Computed values

HSE gives a near-interface Si vacancy, SiO2 on the polar faces of 4H SiC, model no. 3 (SiO2/4H-SiC(0001) (Si face) interface 1, site in the 4H-SiC 5.8 Å from the interface, 4 C neighbours) (remark: one site in one model; the defect moves or rebonds away from this site; this method missed its lab check) a (0/-1) charge transition level above the VBM of 4H-SiC of 2.32 eV, a 0/-1 transition level below the CBM of 4H-SiC of 0.82 eV, a thermodynamic transition level ε(0/-1) relative to the valence band maximum of amorphous SiO2 of 4.76 eV and a CTL (0/-1) depth below the a-SiO2 CBM of 2.71 eV.